Computed values

Task: estimate the r2SCAN+D3(BJ) result for RhNbO4 (P2/c).
Answer: volume per atom 10.9 A^3/atom

Q: What does PET-MAD-S 1.6 (machine-learned potential) give for SrCaNF (R3m)?
A: The volume per atom is 17.2 A^3/atom.